{"compound": "C3 Hf4 In1", "space_group": "P6₃/mmc", "method": "r²SCAN", "colour CIELAB (L*)": 76, "colour CIELAB (a*)": 1, "colour CIELAB (b*)": 5, "colour CIELAB (C*)": 6}